| compound | symmetry | system | method | remark | result |
|---|---|---|---|---|---|
| Ni2AuAgSn4 | C2/m | - | HISS | - | density of states within about 0.4 eV of the Fermi level 0.316 states/eV per atom |
| YZr2Pt9 | P4/mmm | Nb substituting for Zr, 1 in 4 | r2SCAN+SOC | - | density of states within about 0.4 eV of the Fermi level 0.255 states/eV per atom |
| HfTiN | P3m1 | oxygen substitutional on nitrogen, site fraction 1/9 | r2SCAN+D3(BJ)-ATM | - | density of states within about 0.4 eV of the Fermi level 0.661 states/eV per atom |
| Fe3Pt2Pd3 | P-4m2 | zinc substitutional on platinum (next to 4 Fe and 8 Pd), 12.5% Zn doping | SCAN | - | density of states within about 0.4 eV of the Fermi level 0.672 states/eV per atom; spin polarisation near the Fermi level -52.32 %; net spin moment of the cell 44.29 μB; largest spin moment on one atom 3.282 μB |
| Zr3CrAl2C2 | P3m1 | neutral aluminum antisite on the zirconium site (site 1 of 3), 32-atom host supercell | HISS | - | density of states within about 0.4 eV of the Fermi level 0.246 states/eV per atom; spin polarisation near the Fermi level -9.39 %; net spin moment of the cell 8.911 μB; largest spin moment on one atom 2.665 μB |
| Ca3Pd7Ag2 | C2/m | neutral Pd-on-Ca antisite (16-fold site), 36-atom cell | DFT (PBEsol) | doubtful: it relaxed to a cell whose proportions differ from the given one's by over 8% | density of states within about 0.4 eV of the Fermi level 0.535 states/eV per atom |
| Mg4RhGa | I4/mcm | neutral gallium-site vacancy, 24-atom host supercell | mBEEF | - | density of states within about 0.4 eV of the Fermi level 0.400 states/eV per atom |
| TiNbCN | P-6m2 | neutral niobium-site vacancy (next to 4 C and 1 N), 36-atom host supercell | hybrid DFT (HSE06) | - | density of states within about 0.4 eV of the Fermi level 0.308 states/eV per atom |
| spinel Mg2VO4 | - | lithium substitutional on vanadium, 25% Li doping | optB88-vdW | - | density of states within about 0.4 eV of the Fermi level 0.154 states/eV per atom; net spin moment of the cell 0.001 μB; largest spin moment on one atom 0.000 μB |
| TaPd | P4/nmm | gallium substitutional on tantalum, site fraction 1/16 | DFT (r2SCAN) | - | density of states within about 0.4 eV of the Fermi level 0.469 states/eV per atom |
| SrCu2AsSb | P4/nmm | Bi substituting for Sb, 1 in 8 | hybrid DFT (HSE06) | - | density of states within about 0.4 eV of the Fermi level 0.290 states/eV per atom |
| Y2ScAg | P4/mmm | tantalum substitutional on scandium, site fraction 1/8 | hybrid DFT (HSE06) | - | density of states within about 0.4 eV of the Fermi level 0.982 states/eV per atom |
| AlB2-type vanadium diboride | - | lanthanum substitutional on vanadium, site fraction 1/8 | r2SCAN+SOC | - | density of states within about 0.4 eV of the Fermi level 0.451 states/eV per atom |
| Sc3Cu4Si4 | C2/m | lead substitutional on silicon (3-fold site), site fraction 1/12 | DFT (LDA) | - | density of states within about 0.4 eV of the Fermi level 0.271 states/eV per atom |
| Sc2ZnAl | P4/mmm | Y substituting for Sc, 12.5% Y | DFT (r2SCAN) | - | density of states within about 0.4 eV of the Fermi level 0.568 states/eV per atom |
| Ti3PtSi4 | Pm | neutral titanium-site vacancy (site 1 of 3), 32-atom host supercell | DFT (PBEsol) | - | density of states within about 0.4 eV of the Fermi level 0.569 states/eV per atom |